{"compound": "layered perovskite Sr2MoO4", "space_group": "I4/mmm", "method": "r2SCAN", "largest atomic moment [μB]": 0.85, "magnetisation [T]": 0.00, "size of the spin polarisation at Fermi level [%]": 0.00, "lead of parallel spins over the best other order [meV per magnetic atom]": -72}